Simulation summary

compound, symmetry, system, functional, remark, result
third transition state in the aqueous cleavage of the Si-N bond of Si(NHSiH3)(OH)2-NHSiH3 (a cluster model of silicon nitride) by F⁻, -, "3 further explicit waters, etchant at 1 mol/L, associative path; at this point: Si-N breaks and H transfer", ωB97M-V/SMD//B3LYP-D4, -, Wiberg bond index of the Si–N bond to the leaving group 0.33; IAO partial charge of the central Si 1.82 e; IAO atomic charge on the departing N atom -0.94 e
cubic InAs (indium monoarsenide), No. 216, "coherent (111) twin boundary, rotational twin, 2% biaxial compressive strain in-plane", HSE06 on r2SCAN geometries, -, "electron potential-energy step across the fault, towards the cation face 0.007 eV"
isolated K⁰–Y⁰ atom pair, -, lowest-energy spin-unrestricted solution found, scalar-relativistic r2SCAN, -, number of excess majority-spin electrons at a distance of 0.6 Å 2; number of excess majority-spin electrons at a distance of 0.7 Å 2; number of excess majority-spin electrons at a distance of 0.8 Å 2; number of excess majority-spin electrons at a distance of 0.9 Å 2; number of excess majority-spin electrons at a distance of 1 Å 2; number of excess majority-spin electrons at a distance of 1.1 Å 4
reaction 1/2 [IrCl3]2(g) + 3/2 H2(g) → Ir(s) + 3 HCl(g), -, -, ωB97M-V with measured sublimation enthalpies, this method missed its lab check, 298 K reaction enthalpy -2.50 eV
amorphous Ga-Zn oxide (Ga:Zn = 2:1), -, "Ga atom (bonded to 4 O; 3.83 Å from the defect) at an O vacancy (charge +2; the missing O was bonded to 3 Ga; nearest metals Ga at 2.2 Å, Ga at 2.2 Å, Ga at 2.8 Å, Ga at 3.3 Å and Zn at 3.4 Å)", r²SCAN, "not checked against measurements; a learned potential made the glass; includes a lasting rearrangement of the glass; without the cell's charged background, about 0.2 eV higher per unit of positive charge; with the core hole its sign may differ", "ΔEB(Ga 1s, initial state) with respect to the pristine-film Ga average -0.09 eV; Ga 1s binding energy shift in the initial-state approximation, relative to the same atom without the defect 0.18 eV"
InGaZnO4 in a low-density amorphous state at 5.24 g/cm³, -, "O atom (bonded to 1 In, 1 Ga and 1 Zn; 3.24 Å from the defect) at interstitial H (charge +1; as a hydroxyl; nearest metals Ga at 2.4 Å, Ga at 2.5 Å, Zn at 2.9 Å, Zn at 3.1 Å and Ga at 3.2 Å)", r²SCAN, "not checked against measurements; a learned potential made the glass; without the cell's charged background, about 0.2 eV higher per unit of positive charge; with the core hole its sign may differ", "ΔEB(O 1s, initial state) with respect to the pristine-film O average -0.15 eV; O 1s binding energy shift in the initial-state approximation, relative to the same atom without the defect 0.04 eV"
breakdown of SiCl2SiCl3 already adsorbed on Co/Si-terminated CoSi(100) into SiCl3* and SiCl2*, -, -, rev-vdW-DF2, not checked against measurements; an adsorbate has partly split, ΔrE for separately adsorbed species -0.27 eV
glassy SiO2, -, "one NH3 molecule, lowest-energy interstitial site of one cell, centre 2.48 Å from the nearest pristine host atom, shortest contact with the host N···Si 2.03 Å", PBE0-D3(BJ) on r2SCAN+rVV10 geometries, not checked against measurements; a learned potential made the glass, "solution energy (relative to the free gas, negative if bound) -0.72 eV"
rock-salt AlN co-doped with 8.33 at.% Mg and 8.33 at.% Hf (cation basis), -, "unstressed, disorder represented by a single Al40Mg4Hf4N48 quasirandom cell", r²SCAN, the same calculation in r2SCAN+rVV10 missed its lab check, energy relative to the wurtzite phase 255.3 meV per formula unit
gas-phase reaction [GaH2I]2 → 2 GaH2I, -, -, a collision-limit estimate on CCSD(T)//PBE0-D3(BJ), not checked against measurements, upper-limit estimate of log10(k∞ / s⁻¹) at T = 200 °C 7.5; upper-limit estimate of log10(k∞ / s⁻¹) at T = 300 °C 9.3; upper-limit estimate of log10(k∞ / s⁻¹) at T = 400 °C 10.6
hydroxylated wurtzite ZnO(0001) with a bridging OH density of 5.6 × 10¹⁴ cm⁻², -, "surface Zn atom (bonded to 4 O, and to N of the adsorbate; 0.7 Å below the adsorbate-free surface's top heavy atom) beside the adsorbed product of the step O-H* + Sn(NMe2)4 → O-Sn(NMe2)3* + HNMe2, at a coverage of 0.92/nm²", HSE06 ΔSCF on r2SCAN+rVV10 geometries, "its lab check passed, but had no case like this; the slab has an unscreened polarization field; the slab's own field lowers the top's lines by roughly 0.2 eV against the substrate's; the product may have lower forms", Zn 2p3/2 CLS relative to the substrate component 0.14 eV
reaction RuCp2* → Ru(cyclo[CCHCHCHCH])(Cp)* + H* on Ru(0001) precovered with 3.8 NH per nm², -, slab area 1.59 × 10⁻¹⁴ cm² per cell, RPBE//rev-vdW-DF2, it binds differently on the clean surface, "transition-state energy relative to that on the clean surface, both referenced to the gas phase 0.45 eV"
second intermediate in the aqueous cleavage of the Ge-O bond of GeCl2(OH)-OGeH3 (a cluster model of GeO2) by F⁻, -, "3 further explicit waters, etchant at 1 mol/L, associative path; at this point: adduct", ωB97M-V/SMD//B3LYP-D4, -, "Wiberg bond index of the Ge–O bond to the leaving group 0.65; IAO partial charge of the central Ge 1.48 e; IAO atomic charge on the departing O atom -0.91 e; WBI(Ge–F, new bond) 0.48"
1L-Ga2Se3 (α-In2Se3 type), -, "biaxial strain of +4%, optimized from a polar starting geometry, lower metal four-coordinate and upper metal six-coordinate", r2SCAN+rVV10, not checked against measurements; another form is lower than the polar one, valence band maximum at 0.38 of the way from Γ to M relative to the upper vacuum level -6.627 eV; Γ-valley conduction band edge Ec relative to the vacuum level on the upper side -5.488 eV
reaction Ta((CH3)3CN)(N(CH3)2)3(NH2)* → Ta((CH3)3CN)(N(CH3)2)3(NH)* + H* on N-terminated ε-TaN(10-11), -, -, optB88-vdW//rev-vdW-DF2, this method puts whole depositions too far uphill, ΔrE for separately adsorbed species -1.21 eV
gaseous SnMe3(NCO), -, name: (isocyanato)trimethyltin, ωB97M-V//ωB97X-D3(BJ), -, contribution of tin 5p atomic orbitals to the molecular orbital holding the excess electron in the relaxed anion 42 %; contribution of tin 5s atomic orbitals to the molecular orbital holding the excess electron in the relaxed anion 20 %; contribution of carbon 2p atomic orbitals to the molecular orbital holding the excess electron in the relaxed anion 15 %; contribution of nitrogen 2p atomic orbitals to the molecular orbital holding the excess electron in the relaxed anion 5 %; contribution of hydrogen 1s atomic orbitals to the molecular orbital holding the excess electron in the relaxed anion 4 %; fraction of the relaxed anion's excess-electron orbital outside the occupied free-atom shells 4 %
bare W(110), -, "reaction Hf(NMe2)4 → Hf(NMe2)3* + NMe2* (Hf(NMe2)4 = tetrakis(dimethylamido)hafnium) at a full inhibitor layer of 1,3-dimethylimidazol-2-ylidene (bound by IMe → C5H7N2* + ½ H2; 3.4 per nm²), less one molecule per cell,, 1.48 nm² cell", r2SCAN+rVV10, not checked against measurements, "ΔETS (vs. separated reactants) 0.88 eV; activation barrier relative to the adsorbed state 1.91 eV; shift of the transition-state energy by the inhibitor, inhibited less uninhibited surface, each at its best site 4.46 eV; ΔE_rxn (separated reactants → adsorbed products) 0.59 eV"
orthorhombic NiSi (nickel monosilicide), No. 62, "vacancy-mediated zinc diffusion, replacing silicon, paired with a silicon vacancy, b the shortest and c the longest axis", r²SCAN, this method missed its lab check, activation energy of diffusion at a fixed vacancy concentration 1.47 eV
gas-phase protolysis Ir(MeCp)(chd) + N2H4 → Ir(NH2NH)(chd) + MeCpH, -, "MeCpH: 1-methylcyclopentadiene, chd: 1,3-cyclohexadiene", ωB97X-D3(BJ), -, "singlet TS entropy relative to isolated reactants (T = 298 K, p = 1 bar) -183.8 J/(mol K); ΔZPE‡ (singlet, relative to separated reactants) -9.2 kJ/mol"
adsorbed cyclo[C(CH2)CHCHCHCH] on the Ni-terminated δ-Ni2Si(100) surface (axes b < a < c), -, -, rev-vdW-DF2, this method missed its lab check, ΔE_ads (negative for stable adsorption) -2.74 eV; ΔE_form (ref. CH4(g) and H2(g)) 5.10 eV
the gas-phase dissociative electron attachment e⁻ + GeHEt3 → GeEt3⁻ + H, -, -, PBE0-D3(BJ)//ωB97X-D3(BJ), not checked against measurements, thermodynamic threshold energy at 0 K 2.29 eV
post-reaction complex of the ligand exchange MoCl5 + Zn(C2H5)2 → Mo(C2H5)Cl4 + Zn(C2H5)Cl in the gas phase, -, doublet state, ωB97X-D3(BJ), -, entropy relative to the separated reactants at 298 K and 1 bar -198.3 J/(mol K); molybdenum–carbon interatomic distance for the additional bond joining the reactants 2.45 angstrom; Mo-C MBO (additional reactant–reactant bond) 0.28; molybdenum–hydrogen interatomic distance for the additional bond joining the reactants 1.98 angstrom; Mo-H MBO (additional reactant–reactant bond) 0.25; r(Cl-Zn) for the shorter additional inter-reactant bond 2.39 angstrom
gaseous Mo(NCMe)2, -, name: bis(acetonitrile)molybdenum, binary-encounter-Bethe (BEB) theory on Hartree-Fock orbitals with an ωB97M-V threshold, not checked against measurements; Hartree-Fock's electronic state may differ from DFT's, electron collisional ionisation rate coefficient in a Maxwellian plasma with kT_e = 2 eV 1.3e-14 m³/s; electron collisional ionisation rate coefficient in a Maxwellian plasma with kT_e = 3 eV 3.6e-14 m³/s; electron collisional ionisation rate coefficient in a Maxwellian plasma with kT_e = 5 eV 9.2e-14 m³/s; electron collisional ionisation rate coefficient in a Maxwellian plasma with kT_e = 10 eV 2.4e-13 m³/s
CoSi2 (cobalt disilicide), -, "A-type step on the (111) surface, fluorite-type, no reconstruction, one-trilayer-high step from the (335) vicinal surface, 11.9 Å wide terraces with full Si-Co-Si termination, edge termination ranked third in stability by PBEsol at the midpoint of the chemical potential range, minimum coordination number 4 (on Co), Si-deficient by 1 atom per period with respect to the crystal and its terraces", RPBE on rescaled PBEsol geometries, the same calculation in r2SCAN+rVV10 missed its lab check, "step energy per repeat unit at the midpoint of the pure-element chemical potential limits 1143 meV; step line energy at the midpoint of the chemical potential range bounded by the pure elements 300.1 meV/Å; E_step per period (Co-rich, μ_Co = μ of pure Co) 825 meV; E_step per period (Si-rich, μ_Si = μ of pure Si) 1461 meV"
trigonal Al3Pd2, No. 164, exactly stoichiometric, RPBE + transition-state theory with r2SCAN vibrations, the same calculation in r2SCAN missed its lab check on diffusion in compounds; a lower path may exist, "in-plane (basal) diffusion activation energy Q of Pd at 300 °C (net atomic transport, not tracer) 2.37 eV; common logarithm of the basal-plane net-transport diffusivity (not the tracer value) of palladium in cm²/s at 100 °C -31.7; common logarithm of the basal-plane net-transport diffusivity (not the tracer value) of palladium in cm²/s at 300 °C -20.6; common logarithm of the basal-plane net-transport diffusivity (not the tracer value) of palladium in cm²/s at 400 °C -17.5"
"N–Si bond cleavage in adsorbed SiN on Rh(211), leaving N* and Si*", -, -, rev-vdW-DF2, not checked against measurements, ΔrE for separately adsorbed species -0.61 eV
a single Ag adatom on Pd(100), -, -, RPBE, the same calculation in r2SCAN+rVV10 missed its lab check on barriers; the slab's magnetism may be an artefact, minimum activation energy for surface diffusion by hopping 0.404 eV
reaction SiCl(OSiH3)(g) + e⁻ → Si(OSiH3)⁻(g) + Cl(g), -, -, B2GP-PLYP-D3(BJ)//ωB97X-D3(BJ), not checked against measurements, thermodynamic threshold energy at 0 K 3.91 eV
surface reaction AlCl(ads) + H(ads) → Al(ads) + HCl(ads) on Cu(111), -, -, harmonic transition-state theory on r2SCAN+rVV10//rev-vdW-DF2, "the same calculation in rev-vdW-DF2 missed its lab check on barriers; only an estimate, as no saddle converged", "log10 k_fwd (s⁻¹ per site, unit coverages) at 200 °C -9.9; log10 k_fwd (s⁻¹ per site, unit coverages) at 300 °C -5.4; log10 k_fwd (s⁻¹ per site, unit coverages) at 400 °C -2.3"
monoclinic zirconium(IV) oxide, No. 14, "Cr_Zr, N↑ − N↓ equivalent to 0 μB at q = +2 and 1 μB at q = +1", HSE, the same atoms are lower as another defect; the spin is unsure; the host itself traps this carrier about as well, (+/2+) defect level above the top of the valence band 0.47 eV; (+/2+) defect level below the bottom of the conduction band 4.82 eV
α-gallium mononitride, -, "In_Ga, charge 0, atom: Ga with 4 N at 1.94 to 1.97 Å, 5.2 Å from the defect", PBEsol ΔSCF on r2SCAN geometries, "such values missed their lab check, which had only other elements", Ga 2p BE shift vs. pristine crystal 0.04 eV
wurtzite AlN with Ga on 8.33% of the cation sites and La on 8.33% of the cation sites, -, "stress-free, one quasi-random Al40Ga4La4N48 cell, single domain", r²SCAN, the same calculation in r2SCAN+rVV10 missed its lab check, "piezoelectric coefficient d33 5.9 pm/V; piezoelectric coefficient d31 -2.5 pm/V; piezoelectric coefficient d15 -5.0 pm/V; d33,f with in-plane substrate clamping, along c 4.34 pm/V"